Computed values

Q: What does GGA-PBEsol give for As substituting for Sn (next to 6 Nb and 6 Sn) in Nb3TiC2Sn2 (P3m1) (1 in 8)?
A: The ΔE$_{sub}$ is -0.22 eV.

Task: estimate the r²SCAN result for the (100) surface of CaPt3P (I4mm) (8.0 Å film).
Answer: mean NN distance 2.401 angstrom, vertical distance between the film's topmost and bottommost nuclei 6.556 angstrom and minimum atomic pair distance r$_{min}$ 2.218 angstrom

Q: What does r²SCAN give for Sb substituting for Ge (site 5 of 5) in SnGe5 (P21) (1 in 20)?
A: The ΔE$_{sub}$ is 0.37 eV.

Q: What does SOGGA give for a neutral vacant Ni site (Va$_{\mathrm{Ni}}$) in tetragonal MoPtNi$_{2}$ (I4/mmm, #139) (32 atoms per supercell, pure elements as reference)?
A: The ΔE$_{f}$ is 2.03 eV.